1. Li3GeS2 [R-3m, #166]: DFT (r2SCAN) frequency of the softest optical mode at the Brillouin-zone center 29 cm⁻¹, ω_max(Γ) without LO-TO splitting 468 cm⁻¹
2. Li5Fe2N4 [I222]: DFT (r2SCAN) E_form -0.48 eV per atom
3. Nb4O5 [P42/nmc, #137], (1 1 1) facet: DFT (r2SCAN) E_surf 1.88 J m⁻²
4. Zn2PN3 [Cc, #9]: DFT (r2SCAN) E_form -0.52 eV per atom
5. Pb3Se2Cl2 [C2/m, #12]: r²SCAN+rVV10 cell volume per atom 30.5 Å³/atom
6. Mn3Ir13 [R-3m]: DFT (r2SCAN) maximum atomic magnetic moment μ_max 3.52 μ_B, saturation magnetization 0.00 T, unsigned degree of spin polarisation at EF 0.00 %, energy of the lowest non-ferromagnetic order relative to the ferromagnetic state -187 meV per magnetic atom
7. KNa2Sb [P-3m1, #164]: HSEsol calculated band gap 0.97 eV; vs expt.: KNa2Sb (Fm-3m): band gap 1.0 eV
8. NaCuNi3O8 [R-3m, #166]: r²SCAN+U cell volume per atom 11.9 Å³/atom
9. W2MoN5 [Cm, #8]: DFT (r2SCAN) calculated minimum direct energy gap 0.29 eV
10. MoFe3Au3ZnSn [P4mm]: DFT (r2SCAN) cell volume per atom 16.1 Å³/atom
11. VB2O4 [P21/c], double counting: following, bands: pbesol, kelvin: 600: PBEsol+DMFT at 600 K, paramagnetic paramagnetic bandgap Eg calculated with DMFT 4.2 eV, largest dynamically screened local magnetic moment along a single axis in the paramagnetic phase (DMFT) 2.96 μ_B, maximum instantaneous local moment along a single axis (DMFT) 3.02 μ_B
12. Sr2FeCo2NiP4 [P-4m2, #115]: DFT (r2SCAN) cell volume per atom 16.8 Å³/atom
13. CuMoO4-III: r²SCAN+U incompressibility 110 GPa; vs expt.: bulk modulus 67 GPa (α, second-order Birch-Murnaghan fit, B' fixed at 4, high-pressure powder XRD)
14. NbGa3B2 [P-1, #2]: DFT (r2SCAN) crystallographic density Dx 6.22 g/cm3, formation energy ΔEcp relative to the most competing phases 70 meV per atom, crystal binding energy relative to isolated atoms 4.86 eV per atom, density of states at the Fermi level 0.24 per eV per atom
15. Fe3MoO6 [R3]: r²SCAN+U crystallographic density Dx 5.62 g/cm3, formation energy ΔEcp relative to the most competing phases 20 meV per atom
16. Pb7C2 [R-3m, #166]: DFT (r2SCAN) magnetic moment 0.00 μB per atom